Within r²SCAN+U, Mn₄Li₅O₁₀ (P1, triclinic) is found to have a largest atomic moment of 3.28 μB, a magnetisation of 0.00 T and a lead of parallel spins over the best other order of -8 meV per magnetic atom.
Within DFT-r2SCAN, V11FeB8 (P2/m) is found to have a largest atomic moment of 2.19 μB, a magnetisation of 0.11 T, a size of the spin polarisation at Fermi level of 29 % and a lead of parallel spins over the best other order of 16 meV per magnetic atom.
Within r²SCAN+U, Ni₂NaF₆ (Pmn2₁, orthorhombic) is found to have a largest atomic moment of 1.45 μB, a magnetisation of 0.33 T and a size of the spin polarisation at Fermi level of 100 %.
As measured, FeTaO4 (P42/mnm) has an ordered moment of 2.96 μB (for Fe, 77 K). Within r²SCAN+U, iron(III) tantalate (FeTaO₄) (C2/m, monoclinic) is found to have a largest atomic moment of 3.92 μB, a magnetisation of 0.00 T and a lead of parallel spins over the best other order of -79 meV per magnetic atom.
V₅P₃N (P6₃/mcm, hexagonal) was studied in DFT-r2SCAN, where its largest atomic moment equals 0.50 μB, its magnetisation equals 0.00 T, its size of the spin polarisation at Fermi level equals 0.0 % and its lead of parallel spins over the best other order equals -5 meV per magnetic atom.
Within DFT-r2SCAN, Sc₅Y₂Cl₁₀ (Cm, monoclinic) is found to have a largest atomic moment of 0.31 μB, a magnetisation of 0.01 T, a size of the spin polarisation at Fermi level of 34 % and a lead of parallel spins over the best other order of 3 meV per magnetic atom.
Within r²SCAN+rVV10, TcVCl₆ (P31c, trigonal) is found to have a largest atomic moment of 2.02 μB, a magnetisation of 0.00 T and a lead of parallel spins over the best other order of -95 meV per magnetic atom.
Within DFT-r2SCAN, MgEu₂Cl₆ (P3̄, trigonal) is found to have a largest atomic moment of 6.89 μB, a magnetisation of 0.77 T and a lead of parallel spins over the best other order of 0.0 meV per magnetic atom.
Within DFT-r2SCAN, vanadium phosphorus triselenide (VPSe₃) (Cmc2₁, orthorhombic) is found to have a largest atomic moment of 2.35 μB, a magnetisation of 0.00 T and a lead of parallel spins over the best other order of -188 meV per magnetic atom.
FeNi2Pt (P4/mmm) was studied in r²SCAN+rVV10, where its largest atomic moment equals 3.35 μB, its magnetisation equals 1.28 T, its size of the spin polarisation at Fermi level equals 54 % and its lead of parallel spins over the best other order equals 87 meV per magnetic atom.
Fe₂Li₂Sb₃O₁₂ (P2, monoclinic) was studied in DFT-r2SCAN (remark: the magnetic order is undecided), where its largest atomic moment equals 3.76 μB, its magnetisation equals 0.06 T and its lead of parallel spins over the best other order equals -138 meV per magnetic atom.
Ba2ZnAlSi2 (Pmm2) was studied in DFT-r2SCAN, where its largest atomic moment equals 0.08 μB, its magnetisation equals 0.05 T, its size of the spin polarisation at Fermi level equals 14 % and its lead of parallel spins over the best other order equals 3 meV per magnetic atom.